Q: What does r2SCAN give for a neutral Mg vacancy (V_Mg) in Mg2PdZn5 (I4/mmm, #139) (32-site supercell)?
A: The DOS within ~0.4 eV of EF is 0.289 states/eV per atom.

Task: estimate the rVV10 result for In substituting for Nb (site 2 of 2) in NbSe2 (P63/mmc) (1 in 12).
Answer: DOS within ~0.4 eV of EF 0.630 states/eV per atom

Q: What does r2SCAN give for Ni3Fe3Cu2 (Cmmm, #65)?
A: The net magnetization is 1.36 μ_B/atom.

Task: estimate the LDA result for the (101) surface of Ti4RhCo (P4/mmm) (11.4 Å film).
Answer: electron work function 2.90 eV

Q: What does HSE06 give for CdCrF6 (R-3, #148)?
A: The computed energy separation between the highest filled and lowest empty states is 3.146 eV and the highest spin moment of any atom is 1.745 Bohr magnetons.

Task: estimate the HSE06 result for a (001)-oriented surface of BaSO4 (barium sulphate) (Pnma, #62) (slab thickness = 7.1 Å).
Answer: surface energy per unit area 0.33 J/m2

Q: What does r2SCAN give for CaScHf2N4 (Imma, #74)?
A: The V/N is 12.1 A^3/atom.

Q: What does HSE12 give for Sb substituting for Si in Hf3Si2 (P4/mbm) (1 in 12)?
A: The DOS within ~0.4 eV of EF is 0.426 states/eV per atom.